At the r2SCAN level, orthorhombic BaZnO2 [Pnma, orthorhombic] (remark: without LO-TO splitting) shows a maximum zone-center phonon frequency (no LO-TO splitting) of 603 1/cm. At the r2SCAN level, hexagonal Cs3Al2F9 [P63/mmc, hexagonal] (remark: without LO-TO splitting) shows a maximum zone-center phonon frequency (no LO-TO splitting) of 678 1/cm. At the r2SCAN level, alpha-Li7VN4 (remark: without LO-TO splitting) shows a maximum zone-center phonon frequency (no LO-TO splitting) of 812 1/cm. According to r2SCAN, popovite (Cu5O2(AsO4)2) (remark: without LO-TO splitting) has a maximum zone-center phonon frequency (no LO-TO splitting) of 824 1/cm. At the r²SCAN+rVV10 level, monoclinic C4H11GaN2S2 [P21/c, monoclinic] (remark: without LO-TO splitting) shows a maximum zone-center phonon frequency (no LO-TO splitting) of 3333 1/cm. According to r2SCAN, monoclinic MgMo2O7 [P21, monoclinic] (remark: has imaginary modes; without LO-TO splitting) has a maximum zone-center phonon frequency (no LO-TO splitting) of 1010 1/cm. According to r2SCAN, orthorhombic La3B2N4 [Immm, orthorhombic] (remark: without LO-TO splitting) has a maximum zone-center phonon frequency (no LO-TO splitting) of 1053 1/cm. At the r2SCAN level, tetragonal Zr2Ni2AlSb [I-42d, tetragonal] (remark: without LO-TO splitting) shows a maximum zone-center phonon frequency (no LO-TO splitting) of 329 1/cm. According to r²SCAN+rVV10, trigonal InSnAsSe [P3m1, trigonal] (remark: without LO-TO splitting) has a maximum zone-center phonon frequency (no LO-TO splitting) of 232 1/cm. At the r2SCAN level, rhombohedral Ca6N2Se3 [R-3c, rhombohedral] (remark: without LO-TO splitting) shows a maximum zone-center phonon frequency (no LO-TO splitting) of 546 1/cm. At the r2SCAN level, tetragonal Sr2CoScPO3 [P4/nmm, tetragonal] (remark: without LO-TO splitting) shows a maximum zone-center phonon frequency (no LO-TO splitting) of 648 1/cm. At the r²SCAN+rVV10 level, CuPt3O8 [R-3m] (remark: without LO-TO splitting) shows a maximum zone-center phonon frequency (no LO-TO splitting) of 618 1/cm. At the r²SCAN+U level, trigonal Na2BaMn(PO4)2 [P-3m1, trigonal] (remark: has imaginary modes; without LO-TO splitting) shows a maximum zone-center phonon frequency (no LO-TO splitting) of 1116 1/cm. At the r²SCAN+U level, orthorhombic MnGaAlO4 [Cmcm, orthorhombic] (remark: without LO-TO splitting) shows a maximum zone-center phonon frequency (no LO-TO splitting) of 800 1/cm. At the r2SCAN level, monoclinic KTh2V3O12 [C2/c, monoclinic] (remark: without LO-TO splitting) shows a maximum zone-center phonon frequency (no LO-TO splitting) of 945 1/cm. At the r2SCAN level, monoclinic CaAsP [C2, monoclinic] (remark: without LO-TO splitting) shows a maximum zone-center phonon frequency (no LO-TO splitting) of 417 1/cm.